Q: What does r2SCAN+rVV10 give for CoGaNbS4 in Pnnm?
A: The E$_f$ is -0.91 eV/atom.

Q: What does r2SCAN give for Zn3GaN3 in P21/c?
A: The E$_f$ is -0.18 eV/atom.

Task: estimate the r2SCAN result for CaSiAs$_2$S$_6$ in No. 8.
Answer: E$_f$ -0.72 eV/atom

Q: What does r2SCAN give for LaSmSiO$_5$ in No. 14?
A: The E$_f$ is -3.61 eV/atom.

Q: What does r2SCAN+rVV10 give for Tl$_2$HgGeTe$_4$ in No. 121?
A: The E$_f$ is -0.24 eV/atom.

Task: estimate the r2SCAN+U result for Ti3SiO6 in C2.
Answer: E$_f$ -3.02 eV/atom

Task: estimate the r2SCAN+rVV10 result for CeScCdH$_7$ in No. 71.
Answer: E$_f$ -0.38 eV/atom

Task: estimate the r2SCAN+U result for orthorhombic FeTlO₂ in Ima2, No. 46.
Answer: E$_f$ -1.35 eV/atom

Task: estimate the r2SCAN+U result for Cr5O12 in Pbcn.
Answer: E$_f$ -1.84 eV/atom
When it is measured, the formation enthalpy is -2935.1 kJ/mol, or -1.7894 eV/atom (298 K).

Task: estimate the r2SCAN result for ZnGaMoO$_4$ in No. 95.
Answer: E$_f$ -1.87 eV/atom

Q: What does r2SCAN+rVV10 give for Cd$_2$AsSe$_4$F in No. 4?
A: The E$_f$ is -0.73 eV/atom.

Q: What does r2SCAN give for CsSrBr$_3$ in No. 62?
A: The E$_f$ is -2.29 eV/atom.

Task: estimate the r2SCAN+rVV10 result for Li$_3$Ba$_2$SrBi$_3$ in No. 193.
Answer: E$_f$ -1.02 eV/atom

Task: estimate the r2SCAN+rVV10 result for In$_4$As$_2$S$_3$ in No. 1.
Answer: E$_f$ -0.53 eV/atom

Task: estimate the r2SCAN result for FeGa$_2$ in No. 70.
Answer: E$_f$ -0.01 eV/atom

Task: estimate the r2SCAN result for BaSrZr2O6 in I-42m.
Answer: E$_f$ -3.58 eV/atom

Q: What does r2SCAN give for Ni$_2$BeSi$_2$ in No. 156?
A: The E$_f$ is -0.42 eV/atom.

Task: estimate the r2SCAN+rVV10 result for CuNiFeKrS$_4$ in No. 12.
Answer: E$_f$ -0.36 eV/atom

Q: What does r2SCAN+rVV10 give for ZnScInSe$_4$ in No. 140?
A: The E$_f$ is -0.93 eV/atom.

Q: What does r2SCAN give for NiZrN2 in R-3m?
A: The E$_f$ is -0.94 eV/atom.

Task: estimate the r2SCAN result for Sr$_2$TeO$_5$ in No. 15.
Answer: E$_f$ -2.33 eV/atom

Q: What does r2SCAN give for Sr$_3$PtTe$_4$ in No. 166?
A: The E$_f$ is -1.35 eV/atom.

Task: estimate the r2SCAN result for NaRh2NbO6 in R-3 (no spin).
Answer: E$_f$ -1.78 eV/atom

Task: estimate the r2SCAN+rVV10 result for LaWO5 in P-1.
Answer: E$_f$ -2.76 eV/atom